DFT results

Crystal & Space group & Theory & Remark & Result \\
\hline
Fe3Sb7O14Br2 & R3 & r2SCAN+U+rVV10 & the magnetic order is undecided & maximum local magnetic moment 3.88 Bohr magnetons; saturation magnetic polarisation J_s 0.12 T; magnetic energy difference ΔE = E_other − E_FM (lowest-energy other order) -69 meV per magnetic atom \\
Re2RuO6 & Pbcn & r2SCAN meta-GGA & the magnetic order is undecided & maximum local magnetic moment 0.45 Bohr magnetons; saturation magnetic polarisation J_s 0.07 T; magnitude of the spin polarisation of the Fermi-level density of states 8 %; magnetic energy difference ΔE = E_other − E_FM (lowest-energy other order) 1 meV per magnetic atom \\